tetragonal CaRh2GaSi (space group No. 107) / DFT-PBEsol / mean density of states in a window of roughly ±0.4 eV centred on EF: 0.399 states/eV per atom
Ta4Cr3 (space group P6/mmm), neutral Ta vacancy (15-fold site), 28-atom cell / WC / mean density of states in a window of roughly ±0.4 eV centred on EF: 0.994 states/eV per atom